DFT-r2SCAN gives CaPt4Bi (space group F-43m) a computed band gap Eg of 0.00 eV. r2SCAN+rVV10 predicts that EuAcS2 (space group P4/mmm) has a size of the spin moment per europium atom with spin-orbit interaction included of 6.78 μ_B. r2SCAN+rVV10 predicts that DyHoNBr3 (space group C2/m) has a Dy 5d orbital occupancy per atom of 1.5, a normalized first moment of the occupied Dy 5d projected density of states about the VBM of -2.32 eV, a Ho 5d orbital occupancy per atom of 1.6, a normalized first moment of the occupied Ho 5d projected density of states about the VBM of -2.41 eV, a N 2p orbital occupancy per atom of 4.1 and a normalized first moment of the occupied N 2p projected density of states about the VBM of -1.08 eV. DFT-HSE06 predicts that MnIn(BO3)2 (space group P-1) has a largest unsigned sphere-projected magnetic moment among manganese sites of 3.40 μ_B.